Calculated properties

Task: estimate the scalar-relativistic Hartree-Fock result for an isolated neutral Ne–In atom pair (lowest electronic state found, relative to the separated-atom limit) (remark: not checked against measurements).
Answer: interaction energy (0.2 Å apart) 9005.7 eV, interaction energy (0.25 Å apart) 5540.3 eV, interaction energy (0.3 Å apart) 3642.2 eV, interaction energy (0.35 Å apart) 2537.2 eV, interaction energy (0.4 Å apart) 1828.4 eV and interaction energy (0.45 Å apart) 1328.9 eV

Q: What does scalar-relativistic ωB97M-V give for an isolated pair of neutral F and As atoms (lowest electronic state found, relative to the separate atoms) (remark: not checked against measurements)?
A: The interaction energy (0.45 Å apart) is 817.6 eV, the interaction energy (0.5 Å apart) is 600.1 eV, the interaction energy (0.6 Å apart) is 343.7 eV, the interaction energy (0.7 Å apart) is 208.0 eV, the interaction energy (0.8 Å apart) is 122.6 eV and the interaction energy (0.9 Å apart) is 69.57 eV.

Q: What does scalar-relativistic ωB97M-V give for an isolated neutral F–S atom pair (lowest electronic state found, relative to the separated-atom limit) (remark: not checked against measurements)?
A: The interaction energy (0.1 Å apart) is 10716.1 eV, the interaction energy (0.125 Å apart) is 7525.1 eV, the interaction energy (0.15 Å apart) is 5560.8 eV, the interaction energy (0.2 Å apart) is 3310.3 eV, the interaction energy (0.25 Å apart) is 2092.5 eV and the interaction energy (0.3 Å apart) is 1382.3 eV.

Task: estimate the scalar-relativistic LDA result for an isolated neutral As–Lu atom pair (lowest electronic state found, relative to the separated-atom limit) (remark: not checked against measurements).
Answer: interaction energy (0.8 Å apart) 469.2 eV, interaction energy (0.9 Å apart) 286.1 eV, interaction energy (1 Å apart) 178.9 eV, interaction energy (1.1 Å apart) 112.6 eV, interaction energy (1.2 Å apart) 71.01 eV and interaction energy (1.3 Å apart) 44.71 eV

Q: What does scalar-relativistic MP2 give for an isolated neutral Na–Sr atom pair (lowest electronic state found, relative to the separated-atom limit) (remark: not checked against measurements)?
A: The interaction energy (1.3 Å apart) is 30.60 eV, the interaction energy (1.4 Å apart) is 21.83 eV, the interaction energy (1.5 Å apart) is 15.80 eV, the interaction energy (1.6 Å apart) is 11.64 eV, the interaction energy (1.8 Å apart) is 6.766 eV and the interaction energy (2 Å apart) is 4.307 eV.

Q: What does scalar-relativistic r²SCAN give for an isolated pair of neutral Zr and Te atoms (lowest electronic state found, relative to the separate atoms) (remark: not checked against measurements)?
A: The interaction energy (0.35 Å apart) is 8218.6 eV, the interaction energy (0.4 Å apart) is 5636.5 eV, the interaction energy (0.45 Å apart) is 4028.9 eV, the interaction energy (0.5 Å apart) is 2990.8 eV, the interaction energy (0.6 Å apart) is 1731.1 eV and the interaction energy (0.7 Å apart) is 1019.0 eV.

Task: estimate the scalar-relativistic CCSD(T) result for an isolated neutral K–Cr atom pair (lowest electronic state found, relative to the separated-atom limit) (remark: not checked against measurements).
Answer: interaction energy (1.8 Å apart) 3.774 eV

Q: What does scalar-relativistic CCSD(T) give for an isolated neutral Ne–Pd atom pair (lowest electronic state found, relative to the separated-atom limit) (remark: not checked against measurements)?
A: The interaction energy (0.25 Å apart) is 5284.5 eV, the interaction energy (0.3 Å apart) is 3445.7 eV, the interaction energy (0.35 Å apart) is 2371.5 eV, the interaction energy (0.4 Å apart) is 1702.6 eV, the interaction energy (0.45 Å apart) is 1243.4 eV and the interaction energy (0.5 Å apart) is 908.3 eV.

Task: estimate the scalar-relativistic r²SCAN result for an isolated neutral Ne–Pt atom pair (lowest electronic state found, relative to the separated-atom limit) (remark: not checked against measurements; lacks spin-orbit coupling, which matters here).
Answer: interaction energy (1.5 Å apart) 7.315 eV, interaction energy (1.6 Å apart) 4.532 eV, interaction energy (1.8 Å apart) 1.971 eV, interaction energy (2 Å apart) 1.011 eV, interaction energy (2.2 Å apart) 0.419 eV and interaction energy (2.4 Å apart) 0.171 eV

Q: What does scalar-relativistic MP2 give for an isolated neutral H–Zn atom pair (lowest electronic state found, relative to the separated-atom limit) (remark: not checked against measurements)?
A: The interaction energy (1.2 Å apart) is 0.477 eV, the interaction energy (1.3 Å apart) is -0.267 eV and the interaction energy (1.4 Å apart) is -0.654 eV.

Task: estimate the scalar-relativistic Hartree-Fock result for an isolated pair of neutral P atoms (lowest electronic state found, relative to the separate atoms) (remark: not checked against measurements).
Answer: interaction energy (1.5 Å apart) 3.270 eV, interaction energy (1.6 Å apart) 0.454 eV and interaction energy (1.8 Å apart) -1.652 eV

Q: What does scalar-relativistic r²SCAN give for an isolated pair of neutral Cl and Ga atoms (lowest electronic state found, relative to the separate atoms) (remark: not checked against measurements)?
A: The interaction energy (0.5 Å apart) is 1028.5 eV, the interaction energy (0.6 Å apart) is 561.6 eV, the interaction energy (0.7 Å apart) is 316.0 eV, the interaction energy (0.8 Å apart) is 189.4 eV, the interaction energy (0.9 Å apart) is 119.6 eV and the interaction energy (1 Å apart) is 77.51 eV.